compound & system & functional & remark & result \\
\hline
disordered RuO2 on Ru(0001) with an OH density of 3.8 nm⁻² (ruthenium native-oxide model) & reaction C5H7O2* + H* → Hacac at a full inhibitor layer of acetylacetone (enol) (bound by Hacac + OH* → C5H7O2* + H2O; 2.5 per nm²), cell footprint 1.57 nm² & transition-state theory on optB88-vdW//r²SCAN+rVV10 & r2SCAN+rVV10 missed its lab check on layers' densities and losses; a higher saddle may lie on the way; a structure isn't fully relaxed; its electronic state is in doubt; one patch of a glass that a learned potential made; other bonds change too & Arrhenius activation energy for the forward reaction (250 °C) 2.26 eV; log10 of the first-order rate constant of the forward reaction in s⁻¹ at 250 °C -7.5; log10(k_rev/s⁻¹) at 250 °C 10.0 \\
bare Ru(0001) & reaction C8H20NSi* → CH2* + C7H18NSi* at a full inhibitor layer of butyl(dimethylamino)dimethylsilane (bound by SiMe2(nBu)(NMe2) → SiC8H20N* + ½ H2; 1.9 per nm²), 1.57 nm² cell & transition-state theory on r²SCAN+rVV10 & this method missed its lab check on layers' densities and losses; with estimated vibrations & Arrhenius activation energy for the forward reaction (250 °C) 0.25 eV; base-10 logarithm of the forward frequency factor in s⁻¹ at 250 °C 12.7; log10 of the first-order rate constant of the forward reaction in s⁻¹ at 250 °C 10.2; log10(r_fwd / s⁻¹) per site at 250 °C, reverse reaction neglected 10.2 \\
bare Cu(100) & reaction C5H14NSi* → CH2* + C4H12NSi* at a full inhibitor layer of (dimethylamino)trimethylsilane (bound by SiMe3(NMe2) → SiC5H14N* + ½ H2; 2.0 per nm²), 1.01 nm² cell & transition-state theory on optB88-vdW//r²SCAN+rVV10 & r2SCAN+rVV10 missed its lab check on layers' densities and losses; an unconfirmed saddle; with estimated vibrations & Arrhenius activation energy for the forward reaction (250 °C) 1.12 eV; log10 of the first-order rate constant of the forward reaction in s⁻¹ at 250 °C 2.7; log10(r_fwd / s⁻¹) per site at 250 °C, reverse reaction neglected 2.3 \\
amorphous Si3N4, surface groups: 4.3 NH2/nm² + 4.3 NH/nm² & reaction C8H18O3P* + H* → C8H18 + HO3P* at a full inhibitor layer of octylphosphonic acid (bound by OctPO3H2 + NH2* → PC8H18O3* + NH3; 4.3 per nm²), cell footprint 1.16 nm² & transition-state theory on HSE06-D3(BJ)//r²SCAN+rVV10 & r2SCAN+rVV10 missed its lab check on layers' densities and losses; its edge-sharing tetrahedra may be unusually reactive; one patch of a glass that a learned potential made; the slab has a lower form & Arrhenius activation energy for the forward reaction (250 °C) 2.93 eV; log10 of the first-order rate constant of the forward reaction in s⁻¹ at 250 °C -14.5 \\
pristine Mo(110) & reaction C12H28NSi* → CH2* + C11H26NSi* at a full inhibitor layer of (dimethylamino)dimethyl(octyl)silane (bound by SiMe2(nOct)(NMe2) → SiC12H28N* + ½ H2; 2.6 per nm²), cell footprint 1.54 nm² & transition-state theory on r²SCAN+rVV10 & this method missed its lab check on layers' densities and losses; an unconfirmed saddle; with estimated vibrations & Arrhenius activation energy for the forward reaction (250 °C) 0.93 eV; base-10 logarithm of the forward frequency factor in s⁻¹ at 250 °C 13.5; log10 of the first-order rate constant of the forward reaction in s⁻¹ at 250 °C 4.5; log10(r_fwd / s⁻¹) per site at 250 °C, reverse reaction neglected 4.5 \\
a-SiO2 with a surface OH coverage of 4.1 per nm² & reaction C6H6O3P* + H* → PhPO3H2 at a full inhibitor layer of phenylphosphonic acid (bound by PhPO3H2 + OH* → PC6H6O3* + H2O; 3.4 per nm²), cell footprint 1.45 nm² & transition-state theory on ωB97M-V//r²SCAN+rVV10 & r2SCAN+rVV10 missed its lab check on layers' densities and losses; one patch of a glass that a learned potential made; the saddle may be that of another motion; the slab has a lower form & Arrhenius activation energy for the forward reaction (250 °C) 2.53 eV; log10 of the first-order rate constant of the forward reaction in s⁻¹ at 250 °C -9.4; log10(k_rev/s⁻¹) at 250 °C 10.2 \\
pristine W(110) & reaction C6H13F3NSi* → C3H4F3* + C3H9NSi* at a full inhibitor layer of (dimethylamino)dimethyl(3,3,3-trifluoropropyl)silane (bound by SiMe2(C2H4CF3)(NMe2) → SiC6H13NF3* + CH3*; 1.3 per nm²), cell footprint 1.48 nm² & transition-state theory on optB88-vdW//r²SCAN+rVV10 & r2SCAN+rVV10 missed its lab check on layers' densities and losses; with estimated vibrations & Arrhenius activation energy for the forward reaction (250 °C) 0.69 eV; log10 of the first-order rate constant of the forward reaction in s⁻¹ at 250 °C 6.6; log10(r_fwd / s⁻¹) per site at 250 °C, reverse reaction neglected 6.6 \\
a-Al2O3 with a surface OH coverage of 7.2 per nm² & reaction C8H11O3Si* + H* → C8H12O3Si at a full inhibitor layer of trimethoxy(phenyl)silane (bound by SiPh(OMe)3 + H* → SiC8H11O2* + CH4O; 1.8 per nm²), cell footprint 1.11 nm² & transition-state theory on r²SCAN+rVV10 & this method missed its lab check on layers' densities and losses; one patch of a glass that a learned potential made; the slab has a lower form & Arrhenius activation energy for the forward reaction (250 °C) 0.56 eV; base-10 logarithm of the forward frequency factor in s⁻¹ at 250 °C 13.0; log10 of the first-order rate constant of the forward reaction in s⁻¹ at 250 °C 7.6; log10(k_rev/s⁻¹) at 250 °C 12.9; Arrhenius activation energy for desorption of the gaseous product at 250 °C 1.33 eV; log10 of the pre-exponential of the product desorption step in s⁻¹ at 250 °C 20.2 \\
clean WC(0001) (W-terminated) & reaction C4H12NSi* → CH3* + C3H9NSi* at a full inhibitor layer of (dimethylamino)trimethylsilane (bound by SiMe3(NMe2) → SiC4H12N* + CH3*; 1.1 per nm²), cell footprint 0.88 nm² & transition-state theory on optB88-vdW//r²SCAN+rVV10 & r2SCAN+rVV10 missed its lab check on layers' densities and losses; with estimated vibrations & Arrhenius activation energy for the forward reaction (250 °C) 0.86 eV; log10 of the first-order rate constant of the forward reaction in s⁻¹ at 250 °C 4.8; log10(r_fwd / s⁻¹) per site at 250 °C, reverse reaction neglected 4.8 \\
(-111) facet of monoclinic HfO2 bearing 2.3 terminal and 2.3 bridging hydroxyl (OH) groups per square nanometer & reaction C3H9OSi* + H* → C3H10OSi at a full inhibitor layer of (dimethylamino)trimethylsilane (bound by SiMe3(NMe2) + H* → SiC3H9* + C2H7N; 3.1 per nm²), cell footprint 1.31 nm² & transition-state theory on HSE06-D3(BJ)//r²SCAN+rVV10 & r2SCAN+rVV10 missed its lab check on layers' densities and losses; a lower path may exist & Arrhenius activation energy for the forward reaction (250 °C) 0.97 eV; log10 of the first-order rate constant of the forward reaction in s⁻¹ at 250 °C 4.1; log10(k_rev/s⁻¹) at 250 °C 10.2 \\
wurtzite CoO(0001) with 5.7 bridging OH per nm² (a model of cobalt's native oxide) & reaction C6H11O* + H* → C6H12O at a full inhibitor layer of 3-hexyne (bound by hexyne + H* → C6H11*; 2.8 per nm²), 1.40 nm² cell & transition-state theory on optB88-vdW//r²SCAN+rVV10 & r2SCAN+rVV10 missed its lab check on layers' densities and losses; the saddle may be that of another motion; this method nearly closes the oxide's gap & Arrhenius activation energy for the forward reaction (250 °C) 1.52 eV; log10 of the first-order rate constant of the forward reaction in s⁻¹ at 250 °C -1.0; log10(k_rev/s⁻¹) at 250 °C 11.4 \\
bare C54 TiSi2(001) surface & reaction C2H5O* → C2H4 + OH* at a full inhibitor layer of ethanol (bound by EtOH → C2H5O* + H*; 5.1 per nm²), cell footprint 1.57 nm² & transition-state theory on rev-vdW-DF2//r²SCAN+rVV10 & r2SCAN+rVV10 missed its lab check on layers' densities and losses; a lower path may exist; the slab has a lower form & Arrhenius activation energy for the forward reaction (250 °C) 1.43 eV; log10 of the first-order rate constant of the forward reaction in s⁻¹ at 250 °C -0.9; log10(k_rev/s⁻¹) at 250 °C 5.5 \\
bare TiN(100) & reaction CH3O3S* → CH3O2S* + O* at a full inhibitor layer of methanesulfonic acid (bound by MeSO3H → CH3SO3* + ½ H2; 5.6 per nm²), 1.78 nm² cell & transition-state theory on rev-vdW-DF2//r²SCAN+rVV10 & r2SCAN+rVV10 missed its lab check on layers' densities and losses; with estimated vibrations & Arrhenius activation energy for the forward reaction (250 °C) 1.77 eV; log10 of the first-order rate constant of the forward reaction in s⁻¹ at 250 °C -3.3; log10(r_fwd / s⁻¹) per site at 250 °C, reverse reaction neglected -3.3 \\
(0001)-oriented hexagonal La2O3 with a hydroxyl-terminated surface carrying 10.0 OH sites per nm² & reaction C6H6N* + H* → aniline at a full inhibitor layer of aniline (bound by aniline + OH* → C6H6N* + H2O; 3.3 per nm²), cell footprint 1.20 nm² & transition-state theory on r²SCAN+rVV10 & this method missed its lab check on layers' densities and losses; the slab has a lower form; the surface has many forms, and lower ones may exist & Arrhenius activation energy for the forward reaction (250 °C) 0.67 eV; base-10 logarithm of the forward frequency factor in s⁻¹ at 250 °C 13.3; log10 of the first-order rate constant of the forward reaction in s⁻¹ at 250 °C 6.8; log10(k_rev/s⁻¹) at 250 °C 11.4 \\
pristine Pt(111) & reaction C5H14NSi* → CH2* + C4H12NSi* at a full inhibitor layer of (dimethylamino)trimethylsilane (bound by SiMe3(NMe2) → SiC5H14N* + ½ H2; 1.8 per nm²), cell footprint 1.67 nm² & transition-state theory on r²SCAN+rVV10 & this method missed its lab check on layers' densities and losses; with estimated vibrations & Arrhenius activation energy for the forward reaction (250 °C) 0.70 eV; base-10 logarithm of the forward frequency factor in s⁻¹ at 250 °C 12.9; log10 of the first-order rate constant of the forward reaction in s⁻¹ at 250 °C 6.2; log10(r_fwd / s⁻¹) per site at 250 °C, reverse reaction neglected 6.2 \\
wurtzite ZnO(0001) surface hydroxylated with 5.6 OH/nm² at bridging sites & reaction C6H6N* + H* → aniline at a full inhibitor layer of aniline (bound by aniline + OH* → C6H6N* + H2O; 4.9 per nm²), cell footprint 1.44 nm² & transition-state theory on HSE06-D3(BJ)//r²SCAN+rVV10 & r2SCAN+rVV10 missed its lab check on layers' densities and losses; the initial surface has a lower form; the polar slab has an unscreened field & Arrhenius activation energy for the forward reaction (250 °C) 1.86 eV; log10 of the first-order rate constant of the forward reaction in s⁻¹ at 250 °C -4.9 \\